Calculated properties

cubic Ta [No. 229], Br randomly substituted for Ta, 6.0 for every 100 atomic sites of the perfect crystal
functional: GGA-PBEsol
shortest distance from Br to the nearest Br: 3.21 Å
shortest distance from Br to the nearest Ta: 2.57 Å
shortest distance from Ta to the nearest Ta: 2.65 Å